Task: estimate the RPA, on RPBE's structures result for a Pd9Ti2Tm(001) slab [#123].
Answer: RPA adsorption energy of H -0.53 eV

Q: What does r2SCAN+rVV10 give for an AcSiSe3(011) slab [#14]?
A: The surface energy γ is 0.5 J m-2.

Task: estimate the r2SCAN+rVV10 result for an IrSn7Pb8Te16(010) slab [#8].
Answer: surface energy γ 0.4 J m-2

Task: estimate the r2SCAN+rVV10 result for 2H-NbS2.
Answer: volume 20 Å^3/atom

Task: estimate the r2SCAN result for a Cu2Ba2S3(001) slab [#12].
Answer: surface energy γ 0.4 J m-2

Q: What does r2SCAN+rVV10, harmonic give for NbPdTe2 [P21/c]?
A: The lowest zone-center optical phonon frequency from r2SCAN (imaginary modes shown as negative) is 50 cm^-1, the highest Γ-point phonon frequency without LO-TO splitting (r2SCAN) is 233 cm^-1, the lowest cell-doubling phonon frequency (r2SCAN, negative if imaginary) is 11 cm^-1, the largest imaginary phonon frequency (r2SCAN, given as negative, 0 if none) is 0 cm^-1, the highest r2SCAN phonon frequency is 233 cm^-1 and the average phonon frequency (r2SCAN) is 132 cm^-1.

Task: estimate the r2SCAN result for LiNbO3-type OsLiO3 [#161].
Answer: ΔHf -1.5 eV per atom

Q: What does r2SCANh give for Cu4Al4MoO32S7 [#8]?
A: The magnetic moment per atom is 0.0 μB per atom.

Task: estimate the the study of adsorption in HSE06+D4 (starting from r2SCAN's structures) result for the (001) surface of ScHfSi2 [Amm2].
Answer: adsorption energy ΔE_O calculated with HSE06+D4 -1.68 eV

Q: What does r2SCAN give for In3AsS3 [#8]?
A: The volume is 27 Å^3/atom.

Task: estimate the r2SCAN result for a Ta3GeC2(20-23) slab [#194].
Answer: surface energy γ 2.0 J m-2

When Cu5Si (cubic, P4332) is measured, the density is 7.9 g/cm³.
Q: What does r2SCAN give for Cu5Si [#189]?
A: The calculated density is 8.31 g/cc, the decomposition energy (negative if stable) is 15 meV per atom, the cohesive energy of the solid is 4.08 eV per atom and the N(EF) is 0.31 per eV per atom.

Q: What does r2SCAN give for WV47N24 [#8]?
A: The magnetic moment per atom is 0.0 μB per atom.

Q: What does r2SCAN+rVV10 give for Pd15OsLa16Sb32 [#121]?
A: The theoretical band gap Eg is 0.0 eV.

Q: What does r2SCAN give for a δ-SnAu(10-10) slab (remark: on (10−10), next to Au and Sn)?
A: The kinetic barrier to dissociative adsorption of H2 gas with the r2SCAN meta-GGA is 1.127 eV, the EFS(H2 dissociation, adjacent fragments, r²SCAN) is 0.58 eV and the ETS for H2 dissociation in r2SCAN is 1.13 eV.

Q: What does PBEsol give for Sn3Ni2La3 [#63]?
A: The volume is 24 Å^3/atom.